## Ni + Rb system (two neutral atoms in free space), lowest electronic state found, relative to the separated-atom limit
scalar-relativistic Hartree-Fock results
remark: not checked against measurements
interatomic potential energy U(r) at r = 1.2 Å: 46.03 eV
interatomic potential energy U(r) at r = 1.3 Å: 30.94 eV
interatomic potential energy U(r) at r = 1.4 Å: 21.39 eV
interatomic potential energy U(r) at r = 1.5 Å: 15.39 eV
interatomic potential energy U(r) at r = 1.6 Å: 11.64 eV
interatomic potential energy U(r) at r = 1.8 Å: 6.953 eV